{"compound": "amorphous In-Ga-Zn-O (In:Ga:Zn = 5:1:3)", "system": "O atom (bonded to 1 In, 1 Ga and 2 Zn at 1.93 to 2.17 Å), defect-free, melt-quenched sample 4", "method": "r2SCAN with semicore states", "remark": "such values missed their lab check; a learned potential made the glass", "nuclear quadrupole coupling constant C_Q of ¹⁷O [MHz]": 2.09}